crystal & system & method & remark & result \\
\hline
manganese interfacial diffusion at the coincidence-lattice interface of Rh(111) against O-terminated SiO$_{2}$ α-quartz (0001) & near-coincidence 13:4 cell, rotated through 13.9°, SiO$_{2}$ layer under -1.5% and -1.5% in-plane strain & r²SCAN & this method missed its lab check; an idealized interface & energy of the substitutional Mn above the most stable state of Mn there 0.00 eV \\
Mn diffusion along the Σ13 (510)[001] symmetric tilt grain boundary in fcc Cu & - & GGA-PBEsol & the same calculation in r2SCAN missed its lab check & energy of the substitutional Mn above the most stable state of Mn there 0.00 eV; energy of the pair of substitutional Mn and a vacancy on Cu sites above the most stable state of Mn there 0.33 eV; energy of the Mn interstitial or interstitialcy above the most stable state of Mn there 0.36 eV \\
Mn diffusion in bulk hcp Ru & - & GGA-PBEsol & the same calculation in r2SCAN missed its lab check & energy of the substitutional Mn above the most stable state of Mn there 0.00 eV; energy of the pair of substitutional Mn and a vacancy on Ru sites above the most stable state of Mn there 3.13 eV \\